1. Mn₂Al₃Ga₃ (Cmm2, no. 35): PBEsol+DMFT max. long-lived d moment (PM state) 1.821 μB, maximum short-time (τ = 0) d-shell moment 2.483 μB
2. HgZn₂S₂Te (P3m1, no. 156): HSE03 theoretical bandgap energy 0.0 eV
3. CsScS₂ (P6₃/mmc, no. 194): PET-OMAD-S (machine-learned potential) volume 25 A^3/atom
4. MoTiSn2Se8 (C2/m): PET-OMat-S (machine-learned potential) Hill shear modulus 15.90 GPa, Young's modulus (Voigt–Reuss–Hill average) 39.97 GPa, Poisson's ratio (Hill) 0.257, aggregate compressional wave velocity VP 3.023 km/s, vt (polycrystal) 1.729 km/s, Debye temperature (elastic) 192.2 K